compound	system	method	remark	C_Q(¹⁷O) [MHz]	quadrupole asymmetry parameter η
low-density amorphous InGaZnO4 (5.24 g/cm³)	O atom (bonded to 1 Ga and 2 Zn at 1.83 to 1.95 Å), quenched, defect-free, sample ID 4	r²SCAN	such values missed their lab check; a learned potential made the glass	5.08	0.14